Crystal & Space group & Method & L* & CIELAB a* (+ red, − green) & CIE 1976 b* coordinate & Chroma C* \\
\hline
TaNiB & Cmcm & r²SCAN & 78 & 0.00 & 1 & 1 \\
ordered Mg₀.₅Zn₀.₅Ga & P4/mmm & r²SCAN & 94 & -1 & 0.00 & 1 \\
ScPdAg & Cmcm & r²SCAN & 74 & -2 & 1 & 2 \\
Cu₃Ag & C2/m & r²SCAN & 86 & 2 & 8 & 8 \\
ordered Mg₀.₅Zn₀.₅Ru & P4mm & r²SCAN & 84 & 2 & 2 & 3 \\
Rh2ZnGa & Fm-3m & r²SCAN & 76 & -2 & 0.00 & 2 \\
Co8Al & I4/mmm & r²SCAN & 84 & 0.00 & 5 & 5 \\
Mn₂RhN & R3̄m & r²SCAN & 79 & 2 & 3 & 4 \\